Calculated properties

amorphous InGaZnO4 of low density (5.24 g/cm³), O atom (bonded to 3 In and 1 Zn; 3.00 Å from the defect) at an O vacancy (charge 0; the missing O was bonded to 1 In, 1 Ga and 1 Zn; nearest metals In at 1.4 Å, Ga at 1.4 Å, Zn at 2.6 Å, Zn at 3.4 Å and Zn at 3.5 Å)
functional: LAK on r²SCAN geometries
remark: such values missed their lab check; a learned potential made the glass
quadrupole coupling C_Q of ¹⁷O: 2.68 MHz

ZrO₂(1̄11) (monoclinic, clean surface), surface O atom (bonded to 2 Zr, and to Hf of the adsorbate; 0.1 Å above the adsorbate-free surface's top heavy atom) beside intact adsorbed Hf(NEtMe)4, coverage 0.75 × 10¹⁴ cm⁻²
functional: r²SCAN ΔSCF on r²SCAN+rVV10 geometries
remark: its lab check passed, but had no case like this
core-level O 1s binding energy (from the vacuum level of the adsorbate-free surface, calibrated to one measured line): 534.58 eV
core-level O 1s binding-energy shift (relative to the substrate's own line): -0.57 eV
initial-state part of the O 1s shift (relative to the substrate's own line): -0.60 eV
final-state (screening) part of the O 1s shift (relative to the substrate's own line): 0.03 eV

the gas-phase reaction Bi(NHMe)3 → Bi(NHMe)2 + NHMe
functional: a collision-limit estimate on PBE0-D3(BJ)
remark: not checked against measurements
log10 of an upper bound on the high-pressure rate constant in s⁻¹ (200 °C): -3.4
log10 of an upper bound on the high-pressure rate constant in s⁻¹ (300 °C): 0.6
log10 of an upper bound on the high-pressure rate constant in s⁻¹ (400 °C): 3.4

tin–platinum neutral-atom pair in isolation, ΔE = E_pair − ΣE_atom, lowest electronic state identified
functional: scalar-relativistic LDA
remark: not checked against measurements; lacks spin-orbit coupling, which matters here
interaction energy (1.1 Å apart): 196.1 eV
interaction energy (1.2 Å apart): 125.6 eV
interaction energy (1.3 Å apart): 80.24 eV
interaction energy (1.4 Å apart): 49.85 eV
interaction energy (1.5 Å apart): 29.41 eV
interaction energy (1.6 Å apart): 16.10 eV